DFT results

[PBEsol] Hf₂ZrNbN₄ (hafnium zirconium niobium nitride) (Cmmm), -4.5% strain applied along the [001] axis: density of states within about 0.2 eV of the Fermi level = 0.337 states/eV per atom, energy relative to the unstrained cell = 28.01 meV/atom, uniaxial stress, positive in tension = -17.99 GPa
[PBE] Fe3NiSb12 (R-3): largest spin moment on one atom = 0.690 μB